First-principles data

According to TASK, the sodium lithium gold fluoride NaLiAu2F8 [#12] (biaxial ε∥ = +1.2%, (001) plane) has a theoretical band gap of 3.03 eV.

According to DFT-HSE06, intermetallic PdCuGa4 [#123] has a theoretical band gap of 0.00 eV.

According to r2SCAN+rVV10, the barium silver titanium fluoride BaAg2TiF8 [#10] (biaxial ε∥ = +1.5%, (100) plane) has a theoretical band gap of 2.20 eV.

At the DFT (LDA) level, Ge5SSe2Te2 [#160] (remark: doubtful: the gap is so narrow that the bands may be crossed or inverted) shows a theoretical band gap of 0.11 eV.

At the HISS+SOC level, PdSe2Br2Cl4 [#2] (at 6 gigapascals) (remark: doubtful: the cells may differ in a second way, such as a distortion that only some of them made, so their differences needn't come from the stated change) shows a theoretical band gap of 2.77 eV.

According to DFT-HSE06, NbGaF6 [P312] (+1.6% biaxial strain in the (0001) plane, other dimensions held) has a theoretical band gap of 4.32 eV.

According to DFT-PBEsol, Cs2SiCl4Br2 [I4/mmm] has a theoretical band gap of 2.56 eV.

According to HSEsol, the strontium manganese tin germanide Sr4Mn4Sn3Ge [#107] (remark: not the ground state) has a theoretical band gap of 0.00 eV.

At the HSE06+D3(BJ) level, GeGaSbSe [#156] shows a theoretical band gap of 0.45 eV.

According to M11, H2InCl5 [#1] has a theoretical band gap of 10.12 eV.

According to DD-RSH-CAM, TlO3Br [#160] has a theoretical band gap of 6.10 eV.

At the DFT-HSE06 level, intermetallic MgCuZn [#107] shows a theoretical band gap of 0.00 eV.